{"compound": "a-InGaO (In:Ga = 1:5)", "system": "O atom (bonded to 1 In and 2 Ga at 1.89 to 2.10 Å), defect-free, quenched sample 4", "method": "r2SCAN with semicore states", "remark": "such values missed their lab check; a learned potential made the glass", "¹⁷O quadrupolar coupling constant C_Q [MHz]": 6.13}